{"formula": "2H-molybdenum disulphide", "case": "zirconium-on-molybdenum substitution (Zr_Mo)", "xc": "DD-RSH-CAM", "remark": "less sure for a partly filled d or f shell", "double acceptor level (2-/-) below E_c [eV]": 0.65}